crystal  system  theory  remark  result
solid Cr(C11H14)(CO)3 (C11H14 has SMILES CC1Cc2ccccc2C1C)  molecular crystal, P212121, Z = 4 (primitive cell)  rev-vdW-DF2  this method missed its lab check on differences between like compounds; this functional's sublimation energies depend on the pseudopotentials  static sublimation energy without vibrational contributions 112.5 kJ/mol; ΔH_subl at T = 298 K 106.7 kJ/mol; ΔE (crystal → unrelaxed gas-phase molecules) 117.6 kJ/mol; energy change upon gas-phase geometry optimization of a molecule extracted from the crystal -5.1 kJ/mol
solid V(C16H22Si2) (C16H22Si2 has SMILES C[Si](C)(c1ccccc1)[Si](C)(C)c1ccccc1)  molecular crystal, orthorhombic, sp. gr. Pnma, 4 f.u. per unit cell  r²SCAN-D4//rev-vdW-DF2  the same calculation in rev-vdW-DF2 missed its lab check on differences between like compounds  static sublimation energy without vibrational contributions 113.6 kJ/mol; enthalpy of sublimation at 298 K, estimated as the static sublimation energy minus 2RT 108.6 kJ/mol; van der Waals (D4) contribution to the static-lattice sublimation energy 75.0 kJ/mol
the sublimation 1/2 Al2(tBu)4(CH5N2)2(s) → AlC9H23N2(g) (CH5N2 has SMILES CN[NH-])  molecular crystal, space group P21/c, 4 formula units per primitive cell, hypothetical packing copied from the Ga analogue  PBE0-D4//rev-vdW-DF2  the same calculation in rev-vdW-DF2 missed its lab check on differences between like compounds  static sublimation energy without vibrational contributions 158.9 kJ/mol; enthalpy of sublimation at 298 K, estimated as the static sublimation energy minus 2RT 154.0 kJ/mol
solid Fe(C17H29)(C7H19Si2) (C17H29 has SMILES CC(C)(C)c1cc(C(C)(C)C)[c-](C(C)(C)C)c1, C7H19Si2 has SMILES C[Si](C)(C)[CH-][Si](C)(C)C)  molecular crystal, space group P21/c, 4 formula units per primitive cell  r²SCAN-D4//rev-vdW-DF2  the same calculation in rev-vdW-DF2 missed its lab check on differences between like compounds  static sublimation energy without vibrational contributions 122.1 kJ/mol; enthalpy of sublimation at 298 K, estimated as the static sublimation energy minus 2RT 117.2 kJ/mol; van der Waals (D4) contribution to the static-lattice sublimation energy 90.5 kJ/mol
sublimation Hf2(C7H17N2O)2(OEt)6(s) → Hf2(C7H17N2O)2(OEt)6(g) (C7H17N2O has SMILES CN(C)CC([O-])CN(C)C)  molecular crystal, P-1, Z = 2 per primitive cell, hypothetical packing taken from the Ti analogue, ordered model of a disordered structure  r²SCAN+rVV10//rev-vdW-DF2  the same calculation in rev-vdW-DF2 missed its lab check on differences between like compounds  static sublimation energy without vibrational contributions 205.6 kJ/mol; enthalpy of sublimation at 298 K, estimated as the static sublimation energy minus 2RT 200.7 kJ/mol
solid La(C13H28N3)(C5H5)2 (C13H28N3 has SMILES CC(C)N=C([N-]C(C)C)N(C(C)C)C(C)C)  molecular crystal, sp. gr. P21/c, Z(primitive) = 4, assumed isotypic with the Y analogue  r²SCAN-D4//rev-vdW-DF2  the same calculation in rev-vdW-DF2 missed its lab check on differences between like compounds  static sublimation energy without vibrational contributions 125.1 kJ/mol; enthalpy of sublimation at 298 K, estimated as the static sublimation energy minus 2RT 120.1 kJ/mol; van der Waals (D4) contribution to the static-lattice sublimation energy 86.4 kJ/mol
solid Pb(C15H27Si)2 (C15H27Si has SMILES Cc1c(C)c([Si](C)(C)C(C)(C)C)[c-](C)c1C)  molecular crystal, sp. gr. P21/c, Z_prim = 2, one ordered configuration of the disordered crystal  r²SCAN-D4//rev-vdW-DF2  the same calculation in rev-vdW-DF2 missed its lab check on differences between like compounds  static sublimation energy without vibrational contributions 143.8 kJ/mol; enthalpy of sublimation at 298 K, estimated as the static sublimation energy minus 2RT 138.9 kJ/mol; van der Waals (D4) contribution to the static-lattice sublimation energy 105.6 kJ/mol
solid Pr(C13H23)3 (C13H23 has SMILES C=C(C=C([CH2-])C(C)(C)C)C(C)(C)C)  crystalline molecular solid, P-1 symmetry, primitive-cell Z = 2  r²SCAN-D4//rev-vdW-DF2  the same calculation in rev-vdW-DF2 missed its lab check on differences between like compounds  static sublimation energy without vibrational contributions 145.0 kJ/mol; enthalpy of sublimation at 298 K, estimated as the static sublimation energy minus 2RT 140.1 kJ/mol; van der Waals (D4) contribution to the static-lattice sublimation energy 111.3 kJ/mol
sublimation Fe2(hmds)2(NHtBu)2(s) → Fe2(hmds)2(NHtBu)2(g)  molecular crystal, sp. gr. P21/c, Z_prim = 2, one ordered configuration of the disordered crystal  r²SCAN-D4//rev-vdW-DF2  the same calculation in rev-vdW-DF2 missed its lab check on differences between like compounds; the crystal's bond lengths may be wrong, to judge by measurements  static sublimation energy without vibrational contributions 126.2 kJ/mol; enthalpy of sublimation at 298 K, estimated as the static sublimation energy minus 2RT 121.2 kJ/mol; van der Waals (D4) contribution to the static-lattice sublimation energy 96.2 kJ/mol
sublimation Ta2(C3H9NSi)2(NMe2)6(s) → Ta2(C3H9NSi)2(NMe2)6(g) (C3H9NSi has SMILES C[Si](C)(C)[N-2])  crystalline molecular solid, P-1 symmetry, primitive-cell Z = 6  rev-vdW-DF2  this method missed its lab check on differences between like compounds; this functional's sublimation energies depend on the pseudopotentials  static sublimation energy without vibrational contributions 138.5 kJ/mol; enthalpy of sublimation at 298 K, estimated as the static sublimation energy minus 2RT 133.6 kJ/mol; ΔE (crystal → unrelaxed gas-phase molecules) 142.1 kJ/mol; energy change upon gas-phase geometry optimization of a molecule extracted from the crystal -3.6 kJ/mol
sublimation In2(C7H16NO2)2(Me)4(s) → In2(C7H16NO2)2(Me)4(g) (C7H16NO2 has SMILES COCCNCC(C)(C)[O-])  molecular crystal, sp. gr. P-1, Z(primitive) = 2, assumed isotypic with the Al analogue  PBE0-D4//rev-vdW-DF2  the same calculation in rev-vdW-DF2 missed its lab check on differences between like compounds  static sublimation energy without vibrational contributions 127.7 kJ/mol; enthalpy of sublimation at 298 K, estimated as the static sublimation energy minus 2RT 122.7 kJ/mol; van der Waals (D4) contribution to the static-lattice sublimation energy 142.9 kJ/mol
the sublimation 1/2 Zn2(C6H14O2PSe2)4(s) → ZnC12H28O4P2Se4(g) (C6H14O2PSe2 has SMILES CC(C)OP(=[Se])([Se-])OC(C)C)  molecular crystal, space group C2/c, 2 formula units per primitive cell  r²SCAN-D4//rev-vdW-DF2  the same calculation in rev-vdW-DF2 missed its lab check on differences between like compounds  static sublimation energy without vibrational contributions 134.6 kJ/mol; enthalpy of sublimation at 298 K, estimated as the static sublimation energy minus 2RT 129.6 kJ/mol
sublimation 1/2 Ga2(tBu)4(CH5N2)2(s) → GaC9H23N2(g) (CH5N2 has SMILES C[N-]N)  molecular crystal, P21/c, Z = 2 per primitive cell, hypothetical packing taken from the Al analogue, ordered model of a disordered structure  r²SCAN+rVV10//rev-vdW-DF2  the same calculation in rev-vdW-DF2 missed its lab check on differences between like compounds  static sublimation energy without vibrational contributions 158.8 kJ/mol; ΔH_subl at T = 298 K 154.9 kJ/mol
crystalline FeMn₂(CO)₁₄  crystalline molecular solid, C2/m symmetry, primitive-cell Z = 2  PBE0-D4//rev-vdW-DF2  the same calculation in rev-vdW-DF2 missed its lab check on differences between like compounds  static sublimation energy without vibrational contributions 114.8 kJ/mol; ΔH_subl at T = 298 K 110.0 kJ/mol; van der Waals (D4) contribution to the static-lattice sublimation energy 125.9 kJ/mol
solid OsF6  molecular crystal, space group Pnma, 4 formula units per primitive cell  r²SCAN-D4//rev-vdW-DF2  the same calculation in rev-vdW-DF2 missed its lab check on differences between like compounds; the crystal's electronic state is unsure; a free molecule's electronic state is unsure  static sublimation energy without vibrational contributions 45.1 kJ/mol; ΔH_subl at T = 298 K 39.3 kJ/mol; van der Waals (D4) contribution to the static-lattice sublimation energy 22.0 kJ/mol
sublimation 1/2 Ti2(C7H17N2O)2(OiPr)6(s) → TiC16H38N2O4(g) (C7H17N2O has SMILES CN(C)CC([O-])CN(C)C)  molecular crystal, C2/c, Z = 4 per primitive cell, hypothetical packing taken from the Zr analogue, ordered model of a disordered structure  r²SCAN+rVV10//rev-vdW-DF2  the same calculation in rev-vdW-DF2 missed its lab check on differences between like compounds; the molecule's bonding changes as it leaves the crystal  static sublimation energy without vibrational contributions 118.6 kJ/mol; enthalpy of sublimation at 298 K, estimated as the static sublimation energy minus 2RT 113.7 kJ/mol
the sublimation In2(C12H27O4Si)2(Me)4(s) → In2(C12H27O4Si)2(Me)4(g) (C12H27O4Si has SMILES CC(C)(C)O[Si]([O-])(OC(C)(C)C)OC(C)(C)C)  molecular crystal, space group Pnn2, 2 formula units per primitive cell, hypothetical packing copied from the Al analogue  r²SCAN+rVV10//rev-vdW-DF2  the same calculation in rev-vdW-DF2 missed its lab check on differences between like compounds; the real compound may be bridged, and far less volatile  static sublimation energy without vibrational contributions 163.4 kJ/mol; enthalpy of sublimation at 298 K, estimated as the static sublimation energy minus 2RT 158.4 kJ/mol
sublimation Li2(hmds)2(C5H10O)2(s) → Li2(hmds)2(C5H10O)2(g) (C5H10O has SMILES C1CCOCC1)  crystalline molecular solid, P21/c symmetry, primitive-cell Z = 4  r²SCAN+rVV10//rev-vdW-DF2  the same calculation in rev-vdW-DF2 missed its lab check on differences between like compounds  static sublimation energy without vibrational contributions 153.0 kJ/mol; enthalpy of sublimation at 298 K, estimated as the static sublimation energy minus 2RT 148.1 kJ/mol
solid C4ClF10Sb (SMILES FC(F)(F)[C](F)(F)[Sb]([Cl])[C](F)(F)C(F)(F)F)  molecular crystal, space group P21/c, 4 formula units per primitive cell  rev-vdW-DF2  this method missed its lab check on differences between like compounds; the crystal's bond lengths may be wrong, to judge by measurements; this functional's sublimation energies depend on the pseudopotentials  static sublimation energy without vibrational contributions 78.2 kJ/mol; ΔH_subl at T = 298 K 73.6 kJ/mol; ΔE (crystal → unrelaxed gas-phase molecules) 94.3 kJ/mol; energy change upon gas-phase geometry optimization of a molecule extracted from the crystal -16.2 kJ/mol
solid C18H45B3N6 (SMILES CC(C)N(B1NB(N(C(C)C)C(C)C)NB(N(C(C)C)C(C)C)N1)C(C)C)  molecular crystal, space group Cc, Z = 2 per primitive cell  rev-vdW-DF2  this method missed its lab check on differences between like compounds; this functional's sublimation energies depend on the pseudopotentials  static sublimation energy without vibrational contributions 140.9 kJ/mol; ΔH_subl at T = 298 K 138.6 kJ/mol; ΔE (crystal → unrelaxed gas-phase molecules) 146.0 kJ/mol; energy change upon gas-phase geometry optimization of a molecule extracted from the crystal -5.1 kJ/mol
solid Cr(C6H5Cl)(CO)3 (C6H5Cl has SMILES Clc1ccccc1)  molecular crystal, P212121, Z = 4 (primitive cell)  PBE0-D4//rev-vdW-DF2  the same calculation in rev-vdW-DF2 missed its lab check on differences between like compounds  static sublimation energy without vibrational contributions 103.1 kJ/mol; ΔH_subl at T = 298 K 97.1 kJ/mol; van der Waals (D4) contribution to the static-lattice sublimation energy 90.5 kJ/mol
solid Gd(C9H19N2)(C5Me5)2 (C9H19N2 has SMILES CCC(=NC(C)C)[N-]C(C)C)  molecular crystal, space group P21/c, 4 formula units per primitive cell, hypothetical packing copied from the Y analogue  rev-vdW-DF2  this method missed its lab check on differences between like compounds; this functional's sublimation energies depend on the pseudopotentials  static sublimation energy without vibrational contributions 152.5 kJ/mol; enthalpy of sublimation at 298 K, estimated as the static sublimation energy minus 2RT 147.6 kJ/mol; ΔE (crystal → unrelaxed gas-phase molecules) 157.5 kJ/mol; energy change upon gas-phase geometry optimization of a molecule extracted from the crystal -5.0 kJ/mol
solid Ru(C20H28) (C20H28 has SMILES CC(C)(C)C([c-]1cccc1)C([c-]1cccc1)C(C)(C)C)  molecular crystal, space group P21212, 2 formula units per primitive cell, an ordered model of a disordered crystal  r²SCAN+rVV10//rev-vdW-DF2  the same calculation in rev-vdW-DF2 missed its lab check on differences between like compounds  static sublimation energy without vibrational contributions 128.1 kJ/mol; ΔH_subl at T = 298 K 123.7 kJ/mol
sublimation Fe2(ptac)4(OEt)2(s) → Fe2(ptac)4(OEt)2(g)  molecular crystal, sp. gr. P-1, Z(primitive) = 1  PBE0-D4//rev-vdW-DF2  the same calculation in rev-vdW-DF2 missed its lab check on differences between like compounds  static sublimation energy without vibrational contributions 152.3 kJ/mol; enthalpy of sublimation at 298 K, estimated as the static sublimation energy minus 2RT 147.4 kJ/mol; van der Waals (D4) contribution to the static-lattice sublimation energy 160.4 kJ/mol
solid Y(C15H26NSi)(C4H14NSi2)2 (C15H26NSi has SMILES Cc1c(C)c(C)[c-]([Si](C)(C)N2CCCC2)c1C, C4H14NSi2 has SMILES C[SiH](C)[N-][SiH](C)C)  crystalline molecular solid, P21/c symmetry, primitive-cell Z = 4  r²SCAN-D4//rev-vdW-DF2  the same calculation in rev-vdW-DF2 missed its lab check on differences between like compounds  static sublimation energy without vibrational contributions 146.6 kJ/mol; enthalpy of sublimation at 298 K, estimated as the static sublimation energy minus 2RT 141.6 kJ/mol; van der Waals (D4) contribution to the static-lattice sublimation energy 106.0 kJ/mol
solid Y(C9H15O2)3(bipy) (C9H15O2 has SMILES CC(C)C(=O)C=C([O-])C(C)C)  molecular crystal, sp. gr. P-1, Z(primitive) = 4, assumed isotypic with the Er analogue  r²SCAN-D4//rev-vdW-DF2  the same calculation in rev-vdW-DF2 missed its lab check on differences between like compounds  static sublimation energy without vibrational contributions 172.2 kJ/mol; enthalpy of sublimation at 298 K, estimated as the static sublimation energy minus 2RT 167.3 kJ/mol; van der Waals (D4) contribution to the static-lattice sublimation energy 123.6 kJ/mol
solid Ir(C8H13O3)3 (C8H13O3 has SMILES CC([O-])=CC(=O)OC(C)(C)C)  molecular crystal, sp. gr. P21/c, Z(primitive) = 4, assumed isotypic with the Fe analogue  PBE0-D4//rev-vdW-DF2  the same calculation in rev-vdW-DF2 missed its lab check on differences between like compounds  static sublimation energy without vibrational contributions 134.8 kJ/mol; enthalpy of sublimation at 298 K, estimated as the static sublimation energy minus 2RT 129.8 kJ/mol; van der Waals (D4) contribution to the static-lattice sublimation energy 171.6 kJ/mol
solid Sn(C16H36N3O)2 (C16H36N3O has SMILES CC(C)(C)NCC([O-])(CNC(C)(C)C)CNC(C)(C)C)  crystalline molecular solid, P21/c symmetry, primitive-cell Z = 4  r²SCAN+rVV10//rev-vdW-DF2  the same calculation in rev-vdW-DF2 missed its lab check on differences between like compounds  static sublimation energy without vibrational contributions 178.3 kJ/mol; enthalpy of sublimation at 298 K, estimated as the static sublimation energy minus 2RT 173.4 kJ/mol
solid La(C12H19)3 (C12H19 has SMILES Cc1c(C)c(C)[c-](C(C)C)c1C)  crystalline molecular solid, C2/c symmetry, primitive-cell Z = 4  PBE0-D4//rev-vdW-DF2  the same calculation in rev-vdW-DF2 missed its lab check on differences between like compounds  static sublimation energy without vibrational contributions 140.7 kJ/mol; enthalpy of sublimation at 298 K, estimated as the static sublimation energy minus 2RT 135.8 kJ/mol; van der Waals (D4) contribution to the static-lattice sublimation energy 172.4 kJ/mol
solid Sr(C11H14F6NO3)2 (C11H14F6NO3 has SMILES CCOCCOCCN=C(C=C([O-])C(F)(F)F)C(F)(F)F)  molecular crystal, space group P21, 4 formula units per primitive cell, hypothetical packing copied from the Ba analogue  r²SCAN+rVV10//rev-vdW-DF2  the same calculation in rev-vdW-DF2 missed its lab check on differences between like compounds  static sublimation energy without vibrational contributions 189.8 kJ/mol; enthalpy of sublimation at 298 K, estimated as the static sublimation energy minus 2RT 184.8 kJ/mol
sublimation Bi2(Et)4(s) → Bi2(Et)4(g)  crystalline molecular solid, P21/c symmetry, primitive-cell Z = 2  r²SCAN+rVV10//rev-vdW-DF2  the same calculation in rev-vdW-DF2 missed its lab check on differences between like compounds  static sublimation energy without vibrational contributions 106.5 kJ/mol; ΔH_subl at T = 298 K 102.8 kJ/mol
solid Zn(C17H32N3)2 (C17H32N3 has SMILES CCN(CC)C(=NC1CCCCC1)[N-]C1CCCCC1)  crystalline molecular solid, P21/c symmetry, primitive-cell Z = 4  r²SCAN+rVV10//rev-vdW-DF2  the same calculation in rev-vdW-DF2 missed its lab check on differences between like compounds  static sublimation energy without vibrational contributions 205.5 kJ/mol; enthalpy of sublimation at 298 K, estimated as the static sublimation energy minus 2RT 200.5 kJ/mol